Calculated properties

Within r²SCAN with HSE06 band edges, Si vacancy in BaSrMgSi2O7 (space group P21) (site 2a at 0.44 0.47 0.6) is found to have a number of unpaired electrons in the -4 charge state of 0.00.
Within r²SCAN with HSE06 band edges, a Bi-on-Ag antisite in AgBi$_{4}$F$_{13}$ (space group No. 82) (remark: further charges may be stable) is found to have a number of unpaired electrons in the +2 charge state of 0.00 and a number of unpaired electrons in the +1 charge state of 1.
Ti on Al's site in GaAlF6 (space group R-3) was studied in r²SCAN with HSE06 band edges, where its number of unpaired electrons in the +1 charge state equals 0.00, its number of unpaired electrons in the 0 charge state equals 1 and its number of unpaired electrons in the -1 charge state equals 2.
Within r²SCAN+rVV10 with HSE06 band edges, Eu on Na's site in Na3Tm2InSe6 (space group C2/m) (site 4g at 0 0.33 0) (remark: further charges may be stable) is found to have a number of unpaired electrons in the +2 charge state of 6, a number of unpaired electrons in the +1 charge state of 7 and a number of unpaired electrons in the 0 charge state of 8.
Within r²SCAN+rVV10 with HSE06 band edges, interstitial Hf in HfI$_{4}$ (space group No. 15) is found to have a number of unpaired electrons in the +4 charge state of 0.00, a number of unpaired electrons in the +3 charge state of 1, a number of unpaired electrons in the +1 charge state of 1 and a number of unpaired electrons in the -1 charge state of 1.
Within r²SCAN with HSE06 band edges, O vacancy in Sc6WO12 (space group R-3) (site 18f at 0.02 0.22 0.39) (remark: further charges may be stable) is found to have a number of unpaired electrons in the +2 charge state of 0.00 and a number of unpaired electrons in the +1 charge state of 1.
Within r²SCAN with HSE06 band edges, a P-on-Ga antisite in ordered Ga$_{0.25}$Al$_{0.75}$P (space group No. 215) is found to have a number of unpaired electrons in the +2 charge state of 0.00, a number of unpaired electrons in the +1 charge state of 1, a number of unpaired electrons in the 0 charge state of 0.00 and a number of unpaired electrons in the -1 charge state of 1.
Mn on Sn's site in Sn2O(SO4) (space group P-421c) (site 8e at 0.01 0.16 0.13) was studied in r²SCAN with HSE06 band edges, where its number of unpaired electrons in the +1 charge state equals 4, its number of unpaired electrons in the 0 charge state equals 5 and its number of unpaired electrons in the -3 charge state equals 4.